Calculated properties

| Crystal | Symmetry | Theory | Result | lab value |
|---|---|---|---|---|
| monoclinic CsInSb2 | C2/m, monoclinic | r2SCAN+rVV10 | ΔEf -0.45 eV per atom | - |
| tetragonal Sr2Mn4SbP3 | P4mm, tetragonal | r2SCAN+rVV10 | total magnetic moment per atom 0.00 μB per atom | - |
| monoclinic LuThTeBr5 | Pm, monoclinic | HSE06 | calculated electronic band gap 2.27 eV | - |
| monoclinic K3BP2 | C2/c, monoclinic | PBE | calculated electronic band gap 1.67 eV | - |
| Cu2ZnSnS4 | I-4 | r2SCAN+rVV10 | D_calc 4.66 g/cm³; energy relative to the most stable decomposition products 2 meV per atom; cohesive energy Ec 3.79 eV per atom | density = 4.49 g/cm³ (tetragonal, directly measured density) |
| cubic GdMgPtPb | F-43m, cubic | r2SCAN+rVV10 | total magnetic moment per atom 0.00 μB per atom | - |
| cubic LaH3 | - | r2SCAN+rVV10 | total magnetic moment per atom 0.00 μB per atom | - |
| cubic Ni2FeO4 | Fd-3m, cubic | r²SCAN | D_calc 5.73 g/cm³; energy relative to the most stable decomposition products -8 meV per atom; cohesive energy Ec 4.98 eV per atom; electronic density of states at the Fermi level N(EF) 0.37 per eV per atom | - |